Calculated properties

clean rhodium (111) surface, ordered monolayer of the alcohol C12H26O (R-OH → RO* + ½ H2, R = dodecyl), molecular coverage 5.36 nm⁻², 1 per periodic cell
functional: optB88-vdW on rev-vdW-DF2 geometries
remark: not checked against measurements; noisy by about 0.05 eV
surface work function prior to functionalisation: 5.47 eV

clean titanium (0001) surface, ordered monolayer of the thiol C6H6S (R-SH → RS* + ½ H2, R = phenyl), molecular coverage 3.37 nm⁻², 1 per periodic cell
functional: rev-vdW-DF2
remark: not checked against measurements; r2SCAN+rVV10's magnetism here may be an artefact
surface work function prior to functionalisation: 4.59 eV

bare Re(0001), ordered monolayer of the thiol C8H18S (R-SH → RS* + ½ H2, R = octyl), 3.81 molecules per nm², 1 per cell
functional: optB88-vdW on rev-vdW-DF2 geometries
remark: not checked against measurements; noisy by about 0.05 eV
surface work function prior to functionalisation: 5.26 eV

clean iridium (111) surface, ordered monolayer of the phosphonic acid C18H39O3P (R-PO(OH)2 → RPO3H* + ½ H2, R = octadecyl), molecular coverage 5.24 nm⁻², 1 per periodic cell
functional: rev-vdW-DF2
remark: not checked against measurements
surface work function prior to functionalisation: 5.79 eV

bare TiN(100), ordered monolayer of the sulfonic acid C6H6O3S (R-SO3H → RSO3* + ½ H2, R = phenyl), 3.74 molecules per nm², 1 per cell
functional: optB88-vdW on rev-vdW-DF2 geometries
remark: not checked against measurements; noisy by about 0.05 eV
surface work function prior to functionalisation: 3.20 eV

clean aluminum (111) surface, ordered monolayer of the thiol C8H18S (R-SH → RS* + ½ H2, R = octyl), molecular coverage 4.15 nm⁻², 2 per periodic cell
functional: r²SCAN+rVV10 on rev-vdW-DF2 geometries
remark: not checked against measurements
surface work function prior to functionalisation: 4.15 eV

bare (110) surface of NiAl, ordered monolayer of the carboxylic acid C11H5F17O2 (R-COOH → RCOO* + ½ H2, R = 1H,1H,2H,2H-perfluorodecyl), molecular coverage 3.46 nm⁻², 2 per periodic cell
functional: optB88-vdW on rev-vdW-DF2 geometries
remark: not checked against measurements; noisy by about 0.05 eV
surface work function prior to functionalisation: 4.90 eV

clean molybdenum (110) surface, ordered monolayer of the carboxylic acid C12H22O2 (R-COOH → RCOO* + ½ H2, R = undec-10-enyl), molecular coverage 4.09 nm⁻², 2 per periodic cell
functional: r²SCAN+rVV10 on rev-vdW-DF2 geometries
remark: not checked against measurements
surface work function prior to functionalisation: 4.77 eV

uncoated θ-TaN(0001) whose outermost layer is Ta, ordered monolayer of the thiol C12H26S (R-SH → RS* + ½ H2, R = dodecyl), molecular coverage 4.48 nm⁻², 1 per periodic cell
functional: rev-vdW-DF2
remark: not checked against measurements
surface work function prior to functionalisation: 5.31 eV